Task: estimate the r2SCAN meta-GGA result for monoclinic AlAs$_{3}$NSb$_{3}$ (Cm, no. 8) ((001) biaxial strain, ε = -1.5%) (remark: doubtful: it relaxed to a cell whose proportions differ from the given one's by over 8%).
Answer: strain energy 2.596 meV atom⁻¹ and avg. in-plane stress (+ = tension) -1.074 GPa

Task: estimate the PET-OMAD-S (machine-learned potential) result for α-gallium(III) oxide (R$\bar{3}$c, no. 167) (ε$_{biax}$ = +3% in the (10$\bar{1}$0) plane, all other strains zero).
Answer: strain energy 24.20 meV atom⁻¹ and avg. in-plane stress (+ = tension) 12.34 GPa